Simulation summary

Task: estimate the r²SCAN+rVV10//rev-vdW-DF2 result for the reaction CHCHCCH* + O* → CHCCHC* + OH* on Rh(100) (remark: the same calculation in rev-vdW-DF2 missed its lab check).
Answer: activation barrier from the separately adsorbed reactants 1.30 eV